the transition state for diffusion of Cl into the Si-terminated TaSi2(10-12) surface, 1.0 Cl atoms/nm², between its most stable site up to 2.15 Å deep and that 2.15 to 4.3 Å deep / rev-vdW-DF2 (remark: the saddle leads to a state with a displaced host atom) / Cl z-coordinate relative to the top atoms of the clean slab (positive towards vacuum): -4.14 angstrom / nearest-neighbor Cl–Si distance: 2.17 angstrom / nearest-neighbor Cl–Ta distance: 2.27 angstrom / Bader charge on Cl: -1.02 e